{"compound": "monoclinic Zr2PSeS", "space_group": "P2/m, #10", "method": "PET-OMat-S (machine-learned potential)", "remark": "doubtful: it includes the strain energy of another functional's geometry", "energy of mixing from Zr2PS2 and Zr2PSe2 in the R-3m structure [meV/atom]": 0.071}